Calculated properties

1. wurtzite GaN (P63mc), B on Ga's site next to Mn on Ga's site, charge 0, spin 2, about C1 symmetry, nucleus: Ga with 4 N at 1.95 to 1.96 Å, 3.18 Å from the atom with the most spin: r²SCAN on HSE06 geometries (remark: the sign means little, as η is near 1) quadrupole coupling eQVzz/h of ⁶⁹Ga 1.63 MHz